At the CCSD(T)//ωB97X-D3(BJ) level, the reaction SiCl2Br2(g) → SiCl2Br(g) + Br(g) (remark: not checked against measurements) shows a bond dissociation energy at 0 K of 3.85 eV.
According to ωB97M-V//ωB97X-D3(BJ), the gas-phase dissociation MoCl5(OH) → MoCl4(OH) + Cl (remark: not checked against measurements; far from the other functionals) has a bond dissociation energy at 0 K of 0.98 eV.